Tm-doped monoclinic ZrO2 (P21/c) with Tm on 6.25% of cation sites and charge-compensating vacancies on 1.56% of O sites, fully relaxed, single Zr30Tm2O63 SQS | r2SCAN+rVV10 | mean atomic charge of Tm from Bader analysis 2.19 e | mean atomic charge of Zr from Bader analysis 2.68 e | mean atomic charge of O from Bader analysis -1.35 e
Tm-doped polar orthorhombic Hf0.5Zr0.5O2 (Pca2₁) with Tm on 12.5% of cation sites and charge-compensating vacancies on 3.12% of O sites, fully relaxed, single Hf14Zr14Tm4O62 SQS | r2SCAN+rVV10 | mean atomic charge of Tm from Bader analysis 2.21 e | mean atomic charge of Hf from Bader analysis 2.72 e | mean atomic charge of Zr from Bader analysis 2.68 e | mean atomic charge of O from Bader analysis -1.36 e